HSE run on polar orthorhombic (Pca21) HfO2 with N on 9.38% of the anion sites and compensating vacancies on 4.69% of the O sites, stress-free, Hf32O55N6 cell (remark: not checked against measurements; the polar phase is strongly distorted) finished: calculated VBM–CBM gap (counting any defect levels) = 4.8 eV
DFT-LDA run on tetragonal (P42/nmc) HfO2 with Al on 6.25% of the cation sites and Ta on 6.25% of the cation sites, stress-free, one quasi-random Hf28Al2Ta2O64 cell (remark: not checked against measurements; the tetragonal cell is distorted, and is tetragonal only on average) finished: calculated VBM–CBM gap (counting any defect levels) = 3.7 eV
HSE06 on r2SCAN+rVV10 geometries run on rutile TiO2, (111) film strained 25% of the way to the lattice of MoO2, space group C2/c (remark: not checked against measurements) finished: calculated VBM–CBM gap = 3.4 eV
HSE06 on r2SCAN+rVV10 geometries run on tetragonal (P42/nmc) Hf0.5Zr0.5O2 with B on 6.25% of the cation sites and compensating vacancies on 1.56% of the O sites, stress-free, one quasi-random Hf15Zr15B2O63 cell (remark: not checked against measurements; the tetragonal cell is distorted, and is tetragonal only on average) finished: calculated VBM–CBM gap (counting any defect levels) = 5.6 eV
HSE06 on r2SCAN+rVV10 geometries run on Zr-doped monoclinic (P21/c) HfO2 with 25% of the cation sites substituted, the dopants filling adjacent cation planes in turn, normal to the polar phase's c axis, no applied stress or strain, modeled with a Hf24Zr8O64 cell finished: calculated VBM–CBM gap (counting any defect levels) = 5.5 eV
HSE06 on r2SCAN+rVV10 geometries run on polar Pca2₁ ZrO2 with cation-site fractions of 3.12% Y and 3.12% Nb, stress-free, single Zr30YNbO64 special quasirandom structure, collective polarization reversal through the Pbcm intermediate with oxygen crossing the cation planes finished: calculated VBM–CBM gap (at the transition state) = 4.8 eV
HSE06 on r2SCAN+rVV10 geometries run on Hf0.5Zr0.5O2 in the polar orthorhombic Pca2_1 phase, lattice-matched to the polar phase's (111) plane under -1% biaxial strain, own minimum-energy orientation, cation disorder from a single Hf16Zr16O64 SQS (remark: not checked against measurements) finished: calculated VBM–CBM gap = 5.7 eV
rev-vdW-DF2 with spin-orbit coupling run on 3-layer stack of H-MoTe2 in AbA CaC AcA stacking, site letters run upward through the stack, cations lowercase and anions uppercase (remark: not checked against measurements) finished: calculated VBM–CBM gap = 0.8 eV